Calculated properties

crystal  space group  system  theory  remark  energy of formation [eV per atom]  observed
orthorhombic ScSeCl  Pmmn  atomically thin sheet, 1L  PET-MAD-S 1.6+D3(BJ) (machine-learned potential)  -  -2.16  -
tetragonal chromium nitride (CrN)  I4/m  -  DFT-HSE06  doubtful: it includes the strain energy of another functional's geometry  0.16  CrN (Fm-3m): formation enthalpy -29.8 kcal/mol (298 K)
monoclinic CeCs$_2$IBr$_5$  Cm  -  SOGGA  -  -1.80  -
cubic ScPt$_4$Au intermetallic  F$\bar{4}$3m  -  DFT-r2SCAN  -  -0.63  -